compound; system; method; remark; net Al GPC at 400 °C [atoms/nm²]; net Ru GPC at 400 °C [atoms/nm²]
thermal ALD of RuAl on Al/Ru-terminated RuAl(110) from Ru(chd)(CO)3, then Al(C2H5)3; doses: 10 Pa for 2 s then 100 Pa for 10 s, with 5 s purges, chd: 1,3-cyclohexadiene; a mean-field microkinetic model on optB88-vdW//rev-vdW-DF2 (worse than guessing on published processes); "this model missed its lab check; growth from the precursor alone may be false; the model has no sink for the precursor's carbon, so any that stays limits growth; no growth of RuAl, with solid C favoured; that may be false, as this functional puts deposition too far uphill"; 0.00; 0.00